compound	symmetry	case	functional	remark	result
a-Al2SiO5	-	reaction Al-O + HCl → Al-Cl + H-O of one molecule with one Al-O bond, at one 1.81 Å bond picked as typical, with the attacked Al bonded to 4 O, and the leaving O to 1 Si and 2 Al at angles of 112° and 122° to the bond	rev-vdW-DF2 on r2SCAN+rVV10 geometries	barely checked against measurements; a learned potential made the glass; other bonds change too; probably about 0.2 eV too low, to judge by coupled cluster on molecules; the search is unsure in glasses with a metal	ETS (vs. free gas + empty glass) 1.90 eV
aqueous oxidation of the Si-Si bond of Si(OH)3-SiH2CH3 (a cluster model of carbon-doped silicon) by H2O2	-	3 further explicit waters, etchant at 1 mol/L, multistep oxidation	ωB97M-V/SMD//B3LYP-D4	this method missed its lab check	overall free-energy barrier ΔG‡ (25 °C, largest climb from the reactants or any earlier minimum) 104.8 kJ/mol; lg(k/s⁻¹) per bond from Eyring theory at 25 °C and c(etchant) = 1 mol/L -5.6; common logarithm of the per-bond second-order rate constant k2 in L mol⁻¹ s⁻¹ (Eyring theory, 25 °C, infinite dilution) -5.6
reaction Ni(tmeda)Cl2* → Ni(tmeda)Cl* + Cl* on Ni/Si-terminated NiSi(111) precovered with 2.6 H per nm²	-	1.54 nm² cell, tmeda: tetramethylethylenediamine	optB88-vdW//rev-vdW-DF2	the same calculation in rev-vdW-DF2 missed its lab check on clean surfaces' barriers; it binds differently on the clean surface	transition-state destabilization relative to the clean surface, both energies referenced to the gas (positive = less stable) 0.43 eV
bare Co(0001)	-	recoil ejection of Co from the surface, kick 50° from the outward normal at a random open azimuth to the Co atom, which has 9 Co-Co bonds to the surface and is outermost, 0.63 nm² cell at 0 K	r2SCAN meta-GGA	-	mean d_Co-Co to the surface prior to the kick 2.44 Å; atoms-in-molecules (AIM) charge on the kicked Co before the impulse -0.02 e; avg. Bader charge (bonded Co neighbors, pre-kick) -0.01 e
NaCl-type Al0.67Sc0.33N with 4.17% Mg and 4.17% Hf substitution on the cation sublattice	-	stress-free, one quasi-random Al28Sc16Hf2Mg2N48 cell	r2SCAN meta-GGA	not checked against measurements	lattice constant a 4.255 Å
NaCl-type ZnO with 8.33% Li and 8.33% Y substitution on the cation sublattice	-	stress-free, one quasi-random Zn40Li4Y4O48 cell	r2SCAN meta-GGA	the same calculation in r2SCAN+rVV10 missed its lab check	energy relative to the wurtzite-type (B4) structure 107.3 meV per formula unit
SiHI2 adsorbed on Si-terminated NiSi2(111) precovered with 1.7 PF3 per nm²	-	1.15 nm² cell	optB88-vdW//rev-vdW-DF2	the same calculation in rev-vdW-DF2 missed its lab check on clean surfaces; an adsorbed state may be short-lived	reaction energy to form it from the gases HI, SiH4 and H2 -2.81 eV; adsorption energy penalty vs. the clean surface (positive = weaker binding) -0.23 eV
I-precovered (5.9 atoms/nm²), Si-terminated C54-TiSi2(111) with adsorbed SiH3SiH2	-	1.36 nm² cell	optB88-vdW//rev-vdW-DF2	the same calculation in rev-vdW-DF2 missed its lab check on clean surfaces; the layer rearranges into a higher form than its reference, and a lower one may exist; the layer has a lower arrangement that the search missed	formation energy ΔEf with respect to gaseous SiH4 and H2 -0.27 eV; adsorption energy penalty vs. the clean surface (positive = weaker binding) 0.21 eV
Sb diffusion in the fcc Rh matrix, away from grain boundaries	-	-	RPBE	the same calculation in r2SCAN missed its lab check	migration energy of the Sb–vacancy pair on Rh sites 1.81 eV
CNH2* → NH2* + C* on Al-terminated NiAl(100)	-	-	r2SCAN+rVV10//rev-vdW-DF2	the same calculation in rev-vdW-DF2 missed its lab check	activation energy from the adsorbed reactant 0.52 eV
gaseous Li(O2CH)	-	name: (formato)lithium	binary-encounter-Bethe (BEB) theory on G0W0 levels//ωB97X-D3(BJ)	not checked against measurements	Maxwellian-averaged ionization rate coefficient at an electron temperature of 2 eV 1.5e-16 m³/s; Maxwellian-averaged ionization rate coefficient at an electron temperature of 3 eV 1.3e-15 m³/s; Maxwellian-averaged ionization rate coefficient at an electron temperature of 5 eV 8.6e-15 m³/s; Maxwellian-averaged ionization rate coefficient at an electron temperature of 10 eV 4.5e-14 m³/s
vacancy-compensated Sc-doped HfO2 in the antipolar Pbca structure, 12.5% Sc on cation sites, 3.12% V_O on O sites	-	clamped to the polar phase's (111) plane at 0% biaxial strain, in its own lowest orientation, one quasi-random Hf28Sc4O62 cell	HSE06 on r2SCAN+rVV10 geometries	not checked against measurements	energy difference from the polar Pca2_1 film, E − E_film(Pca2_1) -4.2 meV per formula unit
non-crystalline In-Zn oxide of metal composition In:Zn = 1:1	-	Zn atom (bonded to 4 O; 2.53 Å from the defect) at interstitial H (charge -1; as a hydroxyl; nearest metals Zn at 2.3 Å, Zn at 2.5 Å, In at 2.8 Å, Zn at 3.3 Å and In at 3.3 Å)	LAK on r2SCAN geometries	such values missed their lab check; a learned potential made the glass; it may ionize in a larger cell; metals trap two of the electrons, and in HSE06 such forms are almost never as stable as charge +1	⁶⁷Zn quadrupolar coupling constant C_Q 20.5 MHz
SnSSe (Se-Sn-S from the bottom) on HfSe2 bilayer midway between AbC AcB and AbC BaC stacking	-	sites lettered from the bottom, anions in capitals, strained to a common lattice	optB86b-vdW	not checked against measurements	potential step (top vacuum minus bottom vacuum) -331.1 mV
HfZrO4	Pc	Al on Hf's site, net spin 2 μB at charge +1 and 1 μB at charge 0	HISS	the same atoms are lower as another defect; the host also self-traps holes; such barriers missed their lab check, and real ones can be far lower	classical hole capture barrier at charge 0 from the configuration coordinate diagram 0.02 eV; Marcus barrier height for hole trapping at the defect with charge 0 0.02 eV
otherwise H-covered Si(111)	-	band of the rock of SiH3 bonded to Si (2 modes per cell) at the reacting site after the step Si2H6(g) → Si2H5* + H* (at two neighbouring top atoms (bare Si and bare Si)), 1.2 nm² cell	DFT (PBEsol)	not checked against measurements; the product may have lower forms; rough, from few k-points	IIR per cell (in-plane, x + y) 39 km/mol